Simulation summary

When TlMgTeI in P3m1 is calculated with r2SCAN+rVV10, the hole mass (in the ab plane) is 1.2 m_e and the hole mass (along c) is 0.29 m_e.

When CeNCl in P4/nmm is calculated with DFT-r2SCAN, the hole mass (in the ab plane) is 1.4 m_e and the hole mass (along c) is 32 m_e.

When Cs6SrBr8 in R-3 is calculated with r2SCAN+rVV10, the hole mass (in the ab plane) is 6.1 m_e and the hole mass (along c) is 36 m_e.

We ran r2SCAN+U on Na2ZnNiF6 in P21/c and found that its hole mass (along b) is 1.0 m_e and its hole mass (along a) is 1.2 m_e.

We ran DFT-r2SCAN on SmDy3S6 in P21/m and found that its hole mass (at 2° from [10−1]) is 0.35 m_e, its hole mass (along b) is 1.5 m_e and its hole mass (at 3° from [101]) is 2.0 m_e.

When Cu2NiAsO6 in C2/c is calculated with r2SCAN+U, the hole mass (at 7° from the normal to the bc plane) is 2.9 m_e, the hole mass (along b) is 4.2 m_e and the hole mass (at 7° from c) is 5.2 m_e.

When YCuW2O8 in P2/c is calculated with DFT-r2SCAN, the hole mass (at 12° from the normal to the ab plane) is 1.7 m_e, the hole mass (at 12° from a) is 4.2 m_e and the hole mass (along b) is 8.1 m_e.

We ran DFT-r2SCAN on FrLi2H3 in Cmcm and found that its hole mass (along c) is 2.4 m_e, its hole mass (along a) is 3.0 m_e and its hole mass (along b) is 3.5 m_e.

We ran DFT-r2SCAN on Na2PuSe2S in C2/m and found that its hole mass (along b) is 0.61 m_e, its hole mass (at 5° from c) is 3.4 m_e and its hole mass (at 5° from the normal to the bc plane) is 5.2 m_e.

We ran r2SCAN+U on BaYFeO4 in Pnma and found that its hole mass (along b) is 0.84 m_e, its hole mass (along a) is 6.5 m_e and its hole mass (along c) is 18 m_e.

When Ba2Cu2Te2S in C2/m is calculated with r2SCAN+rVV10, the hole mass (along b) is 0.30 m_e, the hole mass (at 4° from c) is 1.4 m_e and the hole mass (at 4° from the normal to the bc plane) is 5.3 m_e.

When Rb2DyYS4 in P2/m is calculated with r2SCAN+rVV10, the hole mass (along b) is 0.64 m_e, the hole mass (along a) is 0.64 m_e and the hole mass (normal to the ab plane) is 4.4 m_e.

We ran r2SCAN+U on TiNb3O6 in R-3 and found that its hole mass (in the ab plane) is 2.2 m_e and its hole mass (along c) is 11 m_e.

We ran DFT-r2SCAN on RbNaTcO4 in I-4 and found that its hole mass (in the ab plane) is 9.5 m_e.

When C18H20N4O4 in P1 is calculated with r2SCAN+rVV10, the hole mass (along a) is 5.7 m_e.

When ZrP2Se6 in R3 is calculated with r2SCAN+rVV10, the hole mass (in the ab plane) is 1.3 m_e and the hole mass (along c) is 5.8 m_e.

We ran DFT-r2SCAN on Ti2ON2 in P1 and found that its hole mass (at 3° from [011]) is 0.59 m_e, its hole mass (at 5° from [101]) is 2.5 m_e and its hole mass (at 4° from [110]) is 5.5 m_e.

We ran DFT-r2SCAN on Ca6PN2Br3 in C2/m and found that its hole mass (at 15° from a) is 9.4 m_e, its hole mass (along b) is 11 m_e and its hole mass (at 15° from the normal to the ab plane) is 24 m_e.

We ran DFT-r2SCAN on CaY2S4 in Pnma and found that its hole mass (along c) is 0.38 m_e, its hole mass (along a) is 1.7 m_e and its hole mass (along b) is 2.9 m_e.

We ran r2SCAN+U on BiCoVO5 in P-1 and found that its hole mass (at 15° from [1−11]) is 2.4 m_e, its hole mass (at 11° from [111]) is 3.6 m_e and its hole mass (at 14° from [10−1]) is 7.4 m_e.

We ran r2SCAN+rVV10 on C16H12Cl2O4 in P-1 and found that its hole mass (at 18° from [1−10]) is 9.1 m_e, its hole mass (at 24° from [110]) is 12 m_e and its hole mass (at 13° from c) is 32 m_e.

When ZrSnO4 in I41/a is calculated with DFT-r2SCAN, the hole mass (in the ab plane) is 5.4 m_e and the hole mass (along c) is 1.7 m_e.

When CsNaRu2O8 in C2/m is calculated with DFT-r2SCAN, the hole mass (at 10° from the normal to the bc plane) is 21 m_e, the hole mass (along b) is 22 m_e and the hole mass (at 10° from c) is 49 m_e.

We ran DFT-r2SCAN on KLi3PbO4 in P-1 and found that its hole mass (at 7° from [110]) is 2.3 m_e, its hole mass (at 16° from [01−1]) is 12 m_e and its hole mass (at 19° from [1−1−1]) is 18 m_e.

When NaEu(SeO4)2 in P-1 is calculated with DFT-r2SCAN, the hole mass (at 10° from c) is 5.8 m_e, the hole mass (at 20° from [110]) is 14 m_e and the hole mass (at 13° from [1−10]) is 28 m_e.

We ran r2SCAN+rVV10 on C6H7NS in Pc and found that its hole mass (at 10° from a) is 1.8 m_e, its hole mass (along b) is 10 m_e and its hole mass (at 10° from the normal to the ab plane) is 11 m_e.

When Cu2Te2O5Cl2 in P-4 is calculated with DFT-r2SCAN, the hole mass (in the ab plane) is 23 m_e and the hole mass (along c) is 8.9 m_e.

We ran r2SCAN+U on CrNb2O6 in C2/c and found that its hole mass (normal to the ab plane) is 24 m_e.

We ran r2SCAN+U on Sr2Co(SeO3)2Cl2 in P21/c and found that its hole mass (at 24° from [101]) is 4.0 m_e and its hole mass (along b) is 18 m_e.

When C2H6BaN8O4 in C2/c is calculated with r2SCAN+rVV10, the hole mass (along b) is 3.4 m_e, the hole mass (at 3° from a) is 5.1 m_e and the hole mass (at 3° from the normal to the ab plane) is 26 m_e.

When Cs5(AsO4)F2 in Amm2 is calculated with r2SCAN+rVV10, the hole mass (along a) is 1.2 m_e and the hole mass (along b) is 48 m_e.

We ran DFT-r2SCAN on SrYCuSe2S in Cmcm and found that its hole mass (along a) is 0.53 m_e, its hole mass (along b) is 1.3 m_e and its hole mass (along c) is 1.5 m_e.